Computed values

r2SCAN meta-GGA predicts that Zn_Si at the (131) twin boundary in C54 TiSi₂ (most stable site, 1 solute per 0.73 nm² of boundary area, axes chosen so a is shortest and c longest) has a distance from the Zn solute to the nearest Si atom of 2.48 angstrom, a distance from the Zn solute to the nearest Ti atom of 2.54 angstrom, a net atomic charge of the Zn solute (Bader) of -0.30 e and a Voronoi volume VV of solute Zn of 14.0 Å³.